gaseous In(NMe2); PBE0-D3(BJ); In-N distance (centre to ligand): 2.089 Å; intrinsic atomic orbital charge on the central In: 0.40 e; Bader charge on the central In: 0.59 e
gaseous In(NCO)3; PBE0-D3(BJ); In-N distance (centre to ligand): 2.000 Å; intrinsic atomic orbital charge on the central In: 1.37 e; Bader charge on the central In: 1.84 e
aqueous In–N cleavage intermediate of In(OH)F(H2O)-NHIn(OH)2(H2O) (cluster model for InN) with HF as the attacking reagent, 3 further explicit waters, etchant at 1 mol/L, a path on which the metal first binds the new group; at this point: with the bond whole and a new group other than water on the metal; B3LYP-D4/C-PCM; In-N distance (bond to the leaving group): 2.202 Å
gaseous In(NH2)⁺, doublet, cation of: amidoindium; ωB97X-D3(BJ); In-N distance: 2.577 Å
intermediate in the aqueous cleavage of the In-N bond of [In(OH)3-NH2]⁻ (a cluster model of InN in an alkali) by F⁻, 3 further explicit waters, etchant at 1 mol/L, a path on which the metal first binds the new group; at this point: with the bond whole and a new group other than water on the metal; B3LYP-D4/C-PCM (remark: continuum solvation is poor at so high a charge); In-N distance (bond to the leaving group): 2.329 Å; In-F distance (new bond): 2.240 Å; angle between the new bond and the bond to the leaving group: 82 degrees
gaseous In(NMe2)⁺, doublet, cation of: (dimethylamido)indium; ωB97X-D3(BJ); In-N distance: 2.412 Å
gaseous In(NH2)3⁻, doublet, anion of: triamidoindium; ωB97X-D3(BJ); In-N distance (center to ligand): 2.135 Å; N-In-N angle: 106 degrees